Calculated properties

## SnS2 [I-42d], (110) surface, 7.8 Å film
r²SCAN results
average nearest-neighbor distance: 2.339 Å
film thickness t from the outermost nuclear positions: 7.909 Å
shortest interatomic contact: 2.207 Å

## Hf3Zr2TiN6 [C2/m], (100) surface, 9.5 Å film
PBEsol results
average nearest-neighbor distance: 2.141 Å
film thickness t from the outermost nuclear positions: 7.776 Å
shortest interatomic contact: 2.045 Å

## Ga₂InAsSb₂ [P3m1], Te dopant on a Sb site (next to 1 Ga and 3 In), 1 in every 8 substituted
PET-OMat-S (machine-learned potential) results
substitution energy E_sub: -0.47 eV

## Ge₃SSeTe [P3m1], In dopant on a Ge site (next to 3 S and 3 Se), 1 in every 12 substituted
LDA results
calculated energy gap between occupied and unoccupied states: 0.000 eV

## Sc₂F₃Br₃, nanosheet
HSE03 results
remark: doubtful
CBM depth below vacuum: 2.63 eV

## CsCl-type RuSi [Pm-3m], (110) surface, 16.6 Å film
LDA results
remark: doubtful
DOS within ~0.2 eV of EF: 0.318 states/eV per atom

## HfSiO₄ [Cmmm]
r2SCANh results
calculated Eg (direct): 3.345 eV

## VNbO4 [I41md], (110) surface, 9.4 Å film
PBEsol results
work function: 5.28 eV